Calculated properties

## Ru2Al3 (No. 139), B_i, p(B2H6) = p(H2) = 1 bar, assuming no compound formation
PBEsol on rescaled r²SCAN geometries results
remark: not checked against measurements; beyond the dilute limit, so only a formal value
log₁₀ solubility of B (B/host atomic ratio) at 400 °C: -1.3
log₁₀ solubility of B (B/host atomic ratio) at 800 °C: 1.0

## NbSi2 (niobium disilicide) (No. 180), B_i, p(B2H6) = p(H2) = 1 bar, assuming no compound formation
PBEsol on rescaled r²SCAN geometries results
remark: not checked against measurements
log₁₀ solubility of B (B/host atomic ratio) at 100 °C: -6.7